Simulation summary

[ωB97M-V without VV10//ωB97X-D3(BJ)] gaseous SnCl3(OCH2CF3), name: trichloro(2,2,2-trifluoroethoxo)tin: μ = 1.52 D
[rev-vdW-DF2] gaseous Zr(acac)3(OiPr), from the crystal with space group Pna21, 4 formula units per primitive cell: dipole moment μ = 2.50 D, mean Zr–O bond distance = 2.158 Å
[ωB97X-D3(BJ)] gaseous Mo(NH2)Cl4: dipole moment μ = 2.64 D
[ωB97M-V without VV10//ωB97X-D3(BJ)] gaseous InCl3(AsH3), name: (arsine)trichloroindium: μ = 5.70 D
[scalar-relativistic r2SCAN] an isolated pair of neutral Cd and Ir atoms, lowest electronic state found, positive if the Ir end is positive: dipole moment μ at an interatomic distance of 1.5 Å = 0.54 D, dipole moment μ at an interatomic distance of 1.6 Å = 0.04 D, dipole moment μ at an interatomic distance of 1.8 Å = -1.05 D, dipole moment μ at an interatomic distance of 2 Å = -1.96 D, dipole moment μ at an interatomic distance of 2.2 Å = -0.34 D, dipole moment μ at an interatomic distance of 2.4 Å = -0.64 D
[ωB97M-V without VV10//ωB97X-D3(BJ)] gaseous Zr(vinyl)4, name: tetravinylzirconium: μ = 0.01 D
[PBE0-D3(BJ)] gaseous [Zn(OtBu)2]2: electric dipole moment = 0.19 D, HOMO energy, E_HOMO = -6.95 eV, computed HOMO/LUMO gap, ΔE_H-L = 6.28 eV, ZPE correction to the electronic energy = 1321.1 kJ mol⁻¹, standard molar entropy at 298 K = 806 J/(mol K), harmonic frequency of the strongest IR band = 1232 cm^-1
[rev-vdW-DF2] gaseous Ga(C4H11N)(Me)Cl2 (C4H11N has SMILES CC(C)(C)N), from the crystal with space group P212121, 4 formula units per primitive cell, hypothetical packing copied from the Al analogue: dipole moment μ = 7.00 D, lowest harmonic frequency ω_min = 29 cm^-1, mean Ga–Cl bond distance = 2.208 Å, mean Ga–C bond distance = 1.957 Å, mean Ga–N bond distance = 2.102 Å
[ωB97M-V without VV10//ωB97X-D3(BJ)] gaseous AlH(nBu), name: butylhydridoaluminium: μ = 1.31 D
[scalar-relativistic r2SCAN] N + Ga system (two neutral atoms in free space), for the lowest state found, signed by the polarity of the gallium end: dipole moment μ at an interatomic distance of 1.5 Å = 2.08 D, dipole moment μ at an interatomic distance of 1.6 Å = 2.25 D
[PBE0-D3(BJ)] gaseous SiH2Et2: electric dipole moment = 0.83 D, HOMO energy, E_HOMO = -8.05 eV, computed HOMO/LUMO gap, ΔE_H-L = 7.86 eV, ZPE correction to the electronic energy = 388.2 kJ mol⁻¹, standard molar entropy at 298 K = 361 J/(mol K), harmonic frequency of the strongest IR band = 2182 cm^-1
[ωB97X-D3(BJ)] gaseous RhOCp: dipole moment μ = 5.17 D
[ωB97M-V without VV10//ωB97X-D3(BJ)] gaseous YBr2(NH2), name: amidodibromoyttrium: μ = 2.64 D
[PBE0-D3(BJ)] gaseous [InH2(NH2)]2: electric dipole moment = 0.03 D, HOMO energy, E_HOMO = -7.57 eV, computed HOMO/LUMO gap, ΔE_H-L = 6.76 eV, ZPE correction to the electronic energy = 206.5 kJ mol⁻¹, standard molar entropy at 298 K = 367 J/(mol K), harmonic frequency of the strongest IR band = 1820 cm^-1
[scalar-relativistic r2SCAN] Ni + Ge system (two neutral atoms in free space), for the lowest state found, signed by the polarity of the germanium end: dipole moment μ at an interatomic distance of 2 Å = -0.69 D
[scalar-relativistic r2SCAN] an isolated pair of neutral Li and Kr atoms, lowest electronic state found, positive if the Kr end is positive: dipole moment μ at an interatomic distance of 1.4 Å = 3.62 D, dipole moment μ at an interatomic distance of 1.5 Å = 3.76 D, dipole moment μ at an interatomic distance of 1.6 Å = 3.86 D, dipole moment μ at an interatomic distance of 1.8 Å = 3.99 D, dipole moment μ at an interatomic distance of 2 Å = 3.95 D, dipole moment μ at an interatomic distance of 2.2 Å = 3.76 D